DFT results

1. Li2GeTeO6 (R3), neutral Ge-site vacancy, 40 atoms/cell: PBE total spin magnetic moment of the cell 4 Bohr magnetons, largest atomic spin magnetic moment 0.447 Bohr magnetons
2. Ga3AlO6 (R3), neutral Ga-site vacancy (site 2 of 3), 40 atoms/cell: PBEsol total spin magnetic moment of the cell 2.999 Bohr magnetons, largest atomic spin magnetic moment 0.379 Bohr magnetons
3. Gd2O3 (Ia-3), neutral O interstitial, 40 atoms/cell: PBE total spin magnetic moment of the cell 110 Bohr magnetons, largest atomic spin magnetic moment 6.790 Bohr magnetons
4. Sc2BiFeO6 (R3), Pb-on-Fe substitution, substituted fraction x = 1/4: PBEsol total spin magnetic moment of the cell 14 Bohr magnetons, largest atomic spin magnetic moment 3.839 Bohr magnetons
5. Ruddlesden–Popper K2NiF4, neutral F-site vacancy (2-fold site), 28 atoms/cell: r2SCAN total spin magnetic moment of the cell 1 Bohr magnetons, largest atomic spin magnetic moment 1.723 Bohr magnetons
6. KBe2BO3F2 (R32), S-on-F substitution, substituted fraction x = 1/8: PBEsol total spin magnetic moment of the cell 1 Bohr magnetons, largest atomic spin magnetic moment 0.410 Bohr magnetons
7. NaCoCl3 (Cmcm), Ca-on-Na substitution, substituted fraction x = 1/6: PBEsol total spin magnetic moment of the cell 17 Bohr magnetons, largest atomic spin magnetic moment 2.388 Bohr magnetons
8. low quartz (SiO2), N-on-O substitution, 5.56% N-doped: PBEsol total spin magnetic moment of the cell 1 Bohr magnetons